Computed values

Within DFT (r2SCAN), 15R-SiC (R3m, rhombohedral) (-1% biaxial strain in the (0001) plane) is found to have an out-of-plane strain normal to (0001) of 0.183 %. TaMoS3Se (P3m1) (+3% biaxial strain in the (0001) plane) was studied in PBE+D3(BJ), where its out-of-plane strain normal to (0001) equals -0.898 %.